BaSrNb2O6 (space group P4/mmm), at p = 5 GPa | DFT (r2SCAN) | density of states within about 0.2 eV of the Fermi level: 0.249 states/eV per atom
La5YO9 (space group Cm), under biaxial strain of -1.2% in the (010) plane | WC | calculated band gap: 3.74 eV
PdPBr (space group P212121), under biaxial strain of -1.5% in the (100) plane, other dimensions fixed | DFT (PBE) | mean distance to the nearest neighbour: 2.323 Å | shortest distance from Pd to its first shell of neighbours: 2.312 Å | longest distance from Pd to its first shell of neighbours: 2.619 Å
Nb3VO8 (space group Cmmm), -1.2% uniaxial strain along [001] | DFT (r2SCAN) | net moment: 0.33 μB/atom
InGaSc2N4 (space group P-42m) | DFT (r2SCAN) | calculated band gap: 1.96 eV
Sc2CoRuO6 (space group C2/m) | DFT (PBE) | density: 5.201 g/cm³ | mean distance to the nearest neighbour: 1.940 Å | lattice constant a: 9.606 Å | lattice constant b: 5.385 Å | lattice constant c: 4.913 Å | β of the conventional cell: 119.6 °
CaCl2-type CaBr2 (space group Pnnm) | PBE+SOC | mean electron mass: 0.81 m_e
Be2Ta3 (space group P4/mbm) | DFT (PBEsol) | energy of formation: -0.16 eV/atom